Calculated properties

1. wurtzite silicon carbide, B4-type starting model: PET-OMAD-S (machine-learned potential) ΔE relative to R3m 4.56 meV atom⁻¹